First-principles data

Cu2MgGeTe4 [I-42m] / r2SCAN+rVV10 / largest eigenvalue of κ$_{lat}$ (r2SCAN, phonon BTE, T = 300 K): 6.68 W m-1 K-1